SnGeO4 (Cmmm) by WC (remark: doubtful: it includes the strain energy of another functional's geometry) => formation energy -1.70 eV/atom
Sc<sub>4</sub>Os<sub>3</sub>Ru<sub>3</sub>Co<sub>2</sub> (No. 166), superlattice with 1/1 periodicity by DFT-PBEsol => formation energy -0.35 eV/atom
HfZrTi2Ir2 (Imm2), 1 + 1 superlattice by DFT-PBEsol => formation energy -0.77 eV/atom
Y6AsPTe4 (P21/m), 2 + 2 superlattice by MACE-MPA-0 (machine-learned potential) => formation energy -1.48 eV/atom
ordered V<sub>3</sub>Al<sub>0.5</sub>Ga<sub>0.5</sub> (No. 200), superlattice with 1/1 periodicity by DFT-PBEsol => formation energy -0.16 eV/atom
LiLuPdSi (No. 216) by DFT-PBEsol => formation energy -0.73 eV/atom
ordered Cu<sub>2</sub>Sn<sub>0.5</sub>Ge<sub>0.5</sub>STe<sub>2</sub> (No. 31), superlattice with 2/2 periodicity by DFT-PBEsol => formation energy -0.15 eV/atom
CaPbP2 (I-42d) by DFT-PBEsol (remark: doubtful: it relaxed to a cell whose proportions differ from the given one's by over 8%) => formation energy -0.23 eV/atom
BeMgCdSSe<sub>2</sub> (No. 31), superlattice with 2/2 periodicity by PET-OMat-S (machine-learned potential) => formation energy -0.86 eV/atom
ordered RhAl<sub>0.5</sub>In<sub>0.5</sub> (No. 225), superlattice with 1/1 periodicity by DFT-HSE06 (remark: doubtful: it includes the strain energy of another functional's geometry) => formation energy -0.92 eV/atom
ordered SnSSe<sub>0.75</sub>Te<sub>0.25</sub> (No. 156) by HSE06+D3(BJ) (remark: doubtful: it includes the strain energy of another functional's geometry) => formation energy -0.44 eV/atom
ordered Hf<sub>0.5</sub>Zr<sub>0.5</sub>NiAuAl (No. 156), superlattice with 1/1 periodicity by DFT (LDA) (remark: doubtful: it includes the strain energy of another functional's geometry) => formation energy -0.65 eV/atom
KNaTe (No. 129) by DFT-PBEsol => formation energy -0.98 eV/atom
Rb<sub>2</sub>InCuCl<sub>6</sub> (No. 225) by DFT-r2SCAN => formation energy -1.60 eV/atom
ordered ZrVGe<sub>0.5</sub>Si<sub>0.5</sub> (No. 99) by DFT-PBEsol => formation energy -0.77 eV/atom
MgPb2SnSe2S2 (P21/m), 2 + 2 superlattice by DFT-HSE06 => formation energy -0.72 eV/atom
ordered InAs<sub>0.5</sub>P<sub>0.5</sub> (No. 123), superlattice with 3/3 periodicity by DFT-r2SCAN => formation energy -0.11 eV/atom
YBiO<sub>3</sub> (No. 164), superlattice with 2/2 periodicity by DFT (LDA) (remark: doubtful: it includes the strain energy of another functional's geometry) => formation energy -2.63 eV/atom
CVMo (No. 164), superlattice with 4/4 periodicity by DFT-PBEsol => formation energy -0.32 eV/atom
CsScTe<sub>2</sub> (No. 166) by r2SCAN+D3(BJ) => formation energy -1.49 eV/atom
NaLaNiCuAs2 (P-6m2), 2 + 2 superlattice by DFT-r2SCAN => formation energy -0.75 eV/atom
Sc4AuAg2Cd (R-3m) by optPBE-vdW => formation energy -0.44 eV/atom
Ta<sub>3</sub>Nb<sub>3</sub>GaPt (No. 146), superlattice with 1/1 periodicity by PET-OMAD-S (machine-learned potential) => formation energy -0.32 eV/atom
ordered Ba<sub>0.5</sub>Sr<sub>0.5</sub>C<sub>2</sub> (No. 12), superlattice with 2/2 periodicity by DFT-HSE06 => formation energy -0.03 eV/atom